1. PtHfS2Te2, atomically thin sheet: DFT (PBEsol) unit-cell parameter a 3.734 Å, b-axis length 6.122 Å, mean NN distance 2.514 Å, thickness d from the bottommost to the topmost atom 3.337 Å, longest Te–X distance (X = first-shell neighbor) 2.872 Å
2. Sc2PbZrO6 (space group Pmn21), +3% uniaxial strain along [100]: DFT (PBE) unit-cell parameter a 8.224 Å, b-axis length 5.792 Å, unit cell dimension c 5.464 Å, density 6.180 g/cc, mean NN distance 2.130 Å, shortest O nearest-neighbour distance 2.058 Å
3. Ta2ScLaO8 (space group Cm): DFT (PBEsol) unit-cell parameter a 14.95 Å, b-axis length 3.889 Å, unit cell dimension c 5.494 Å, density 7.022 g/cc, mean NN distance 1.976 Å, cell angle beta (conventional cell) 94.10 deg
4. Heusler SnCo2Ti (space group Fm-3m): DFT (PBE) unit-cell parameter a 6.087 Å, density 8.376 g/cc, mean NN distance 2.636 Å, shortest Ti nearest-neighbour distance 2.636 Å, longest Ti–X distance (X = first-shell neighbor) 2.636 Å [measured: a = 6.07 Å (L2_1), density 8.49 g/cm³ (AlCu2Mn type, X-ray density)]